Calculated properties

With r2SCAN-D4//ωB97X-D3(BJ), we obtain for the gas-phase protolysis Ru(CH3)Cp(CO)2 + HCOOH → Ru(HCOO)Cp(CO)2 + CH4 (remark: the same calculation in ωB97M-V missed its lab check on transition metals' reaction enthalpies) a heat of reaction ΔH at 298 K of -60.5 kJ/mol. With CCSD(T)//ωB97X-D3(BJ), we obtain for the gas-phase ligand exchange Ni(CH3)Cl + Al(CH3)3 → Ni(CH3)2 + Al(CH3)2Cl (remark: not checked against measurements; a large T1 diagnostic; a ground state's spin is unsure) a heat of reaction ΔH at 298 K of -4.2 kJ/mol. Calculations on the gas-phase ligand exchange Ir(Me-amd)(CO)2 + Zn(C2H5)2 → Ir(C2H5)(CO)2 + Zn(Me-amd)(C2H5) (Me-amd: N,N'-dimethylacetamidinate) with PW6B95-D3(BJ)//ωB97X-D3(BJ) (remark: not checked against measurements) yield a heat of reaction ΔH at 298 K of 49.9 kJ/mol. With PW6B95-D3(BJ)//ωB97X-D3(BJ), we obtain for the gas-phase reaction NbH3F2 + H2 → NbH4F + HF (remark: the same calculation in ωB97M-V missed its lab check on transition metals' reaction enthalpies) a heat of reaction ΔH at 298 K of 220.2 kJ/mol. With PW6B95-D3(BJ)//ωB97X-D3(BJ), we obtain for the gas-phase protonolysis MoO2F2 + (CH3)3CNH2 → MoO2((CH3)3CNH)F + HF (remark: the same calculation in ωB97M-V missed its lab check on transition metals' reaction enthalpies) a heat of reaction ΔH at 298 K of 15.6 kJ/mol. With r2SCAN-D4//ωB97X-D3(BJ), we obtain for the gas-phase protolysis SnCl2I2 + HI → SnClI3 + HCl a heat of reaction ΔH at 298 K of -19.7 kJ/mol. Calculations on the gas-phase oxidative addition IrH(PF3)3 + N2H4 → IrH(NH2)2(PF3)3 with ωB97M-V//ωB97X-D3(BJ) (remark: this method missed its lab check on transition metals' reaction enthalpies; a species has a lower, rearranged form; strong spin-orbit coupling is left out; a species is a high-lying triplet, not what would really form) yield a heat of reaction ΔH at 298 K of 99.3 kJ/mol, a reaction Gibbs energy Δ_rG at 100 °C and 1 bar of 149.9 kJ/mol, a reaction Gibbs energy Δ_rG at 200 °C and 1 bar of 164.4 kJ/mol, a reaction Gibbs energy Δ_rG at 300 °C and 1 bar of 178.7 kJ/mol and a reaction Gibbs energy Δ_rG at 400 °C and 1 bar of 192.8 kJ/mol. With r2SCAN-D4//ωB97X-D3(BJ), we obtain for the gas-phase ligand exchange TiHI3 + SiH4 → TiH2I2 + SiH3I (remark: not checked against measurements) a heat of reaction ΔH at 298 K of 125.3 kJ/mol. With CCSD(T)//ωB97X-D3(BJ), we obtain for the gas-phase oxygen transfer Ru(CO)3 + N2O → RuO(CO)3 + N2 (remark: the same calculation in ωB97M-V missed its lab check on transition metals' reaction enthalpies) a heat of reaction ΔH at 298 K of -287.6 kJ/mol. With PW6B95-D3(BJ)//ωB97X-D3(BJ), we obtain for the gas-phase ligand exchange Cu(dmap)2 + Al(CH3)2Cl → Cu(dmap)Cl + Al(dmap)(CH3)2 (dmap: 1-dimethylamino-2-propoxide) (remark: not checked against measurements) a heat of reaction ΔH at 298 K of -70.5 kJ/mol. Calculations on gas-phase protolytic ligand exchange between Ti(CH3)Cl3 and (CH3)2NNH2 forming Ti(CH3N(CH3)NH)Cl3 and CH4 with r2SCAN-D4//ωB97X-D3(BJ) (remark: the same calculation in ωB97M-V missed its lab check on transition metals' reaction enthalpies) yield a heat of reaction ΔH at 298 K of -170.9 kJ/mol. With r2SCAN-D4//ωB97X-D3(BJ), we obtain for the gas-phase abstraction V(N(CH3)2)4 + CH3 → V(CH3NCH2)(N(CH3)2)3 + CH4 (remark: the same calculation in ωB97M-V missed its lab check on transition metals' reaction enthalpies; a ground state's spin is unsure) a heat of reaction ΔH at 298 K of -58.1 kJ/mol. Calculations on the gas-phase ligand exchange NbCp(CO)4 + AlH3 → NbH(CO)4 + AlH2Cp with PBE0-D3(BJ)//ωB97X-D3(BJ) (remark: not checked against measurements) yield a heat of reaction ΔH at 298 K of 219.2 kJ/mol. With r2SCAN-D4//ωB97X-D3(BJ), we obtain for the gas-phase protolysis Cu(P(CH3)3)(acac) + HCOOH → Cu(P(CH3)3)(HCOO) + Hacac (Hacac: acetylacetone (enol), acac: acetylacetonate) (remark: the same calculation in ωB97M-V missed its lab check on transition metals' reaction enthalpies) a heat of reaction ΔH at 298 K of 11.8 kJ/mol. With r2SCAN-D4//ωB97X-D3(BJ), we obtain for the gas-phase protolysis Rh(EtCp)(CO)2 + PH3 → Rh(PH2)(CO)2 + EtCpH (EtCpH: 1-ethylcyclopentadiene) (remark: the same calculation in ωB97M-V missed its lab check on transition metals' reaction enthalpies) a heat of reaction ΔH at 298 K of 137.1 kJ/mol. With ωB97M-V//ωB97X-D3(BJ), we obtain for the gas-phase ligand exchange Cu(dmap)2 + BCl3 → Cu(dmap)Cl + BCl2OCH(CH2N(CH3)2)(CH3) (dmap: 1-dimethylamino-2-propoxide) (remark: not checked against measurements) a heat of reaction ΔH at 298 K of -132.8 kJ/mol, a reaction Gibbs energy Δ_rG at 100 °C and 1 bar of -139.2 kJ/mol, a reaction Gibbs energy Δ_rG at 200 °C and 1 bar of -141.2 kJ/mol, a reaction Gibbs energy Δ_rG at 300 °C and 1 bar of -143.2 kJ/mol and a reaction Gibbs energy Δ_rG at 400 °C and 1 bar of -145.3 kJ/mol. Calculations on the gas-phase silylation ZrF4 + SiH2Cl2 → Zr(SiHCl2)F3 + HF with PW6B95-D3(BJ)//ωB97X-D3(BJ) (remark: not checked against measurements; an atom bridges the metal and another atom in the product) yield a heat of reaction ΔH at 298 K of 210.1 kJ/mol. With ωB97M-V//ωB97X-D3(BJ), we obtain for the gas-phase conversion of VCl4 to V(SiCl3)Cl3 via silylation by SiHCl3 with release of HCl (remark: not checked against measurements) a heat of reaction ΔH at 298 K of 93.5 kJ/mol, a reaction Gibbs energy Δ_rG at 100 °C and 1 bar of 98.3 kJ/mol, a reaction Gibbs energy Δ_rG at 200 °C and 1 bar of 100.9 kJ/mol, a reaction Gibbs energy Δ_rG at 300 °C and 1 bar of 103.6 kJ/mol and a reaction Gibbs energy Δ_rG at 400 °C and 1 bar of 106.4 kJ/mol. Calculations on the gas-phase protolysis W((CH3)3CN)2(N(CH3)2)2 + CH3OH → W((CH3)3CN)2(N(CH3)2)(CH3O) + HN(CH3)2 with PW6B95-D3(BJ)//ωB97X-D3(BJ) (remark: the same calculation in ωB97M-V missed its lab check on transition metals' reaction enthalpies) yield a heat of reaction ΔH at 298 K of -26.0 kJ/mol. Calculations on the gas-phase protolysis AlH(CH3)2 + H2O2 → AlH(CH3)(OOH) + CH4 with PW6B95-D3(BJ)//ωB97X-D3(BJ) yield a heat of reaction ΔH at 298 K of -160.1 kJ/mol. With PBE0-D3(BJ)//ωB97X-D3(BJ), we obtain for the oxidative addition MoI4(g) + CH3OH(g) → MoH(CH3O)I4(g) (remark: the same calculation in ωB97M-V missed its lab check on transition metals' reaction enthalpies) a heat of reaction ΔH at 298 K of 73.5 kJ/mol. With PW6B95-D3(BJ)//ωB97X-D3(BJ), we obtain for the vapor-phase conversion of WH3(O)Cl and SiH4 into WH4(O) and SiH3Cl by exchange of ligands (remark: not checked against measurements) a heat of reaction ΔH at 298 K of 110.6 kJ/mol. With PBE0-D3(BJ)//ωB97X-D3(BJ), we obtain for the gas-phase abstraction Pt(CH3)3Cp + Cl → Pt(CH2)(CH3)2Cp + HCl (remark: the same calculation in ωB97M-V missed its lab check on transition metals' reaction enthalpies) a heat of reaction ΔH at 298 K of -20.2 kJ/mol. Calculations on the gas-phase reaction Sn(OH)2Cl2 + H2O → Sn(OH)3Cl + HCl with CCSD(T)//ωB97X-D3(BJ) yield a heat of reaction ΔH at 298 K of 52.6 kJ/mol.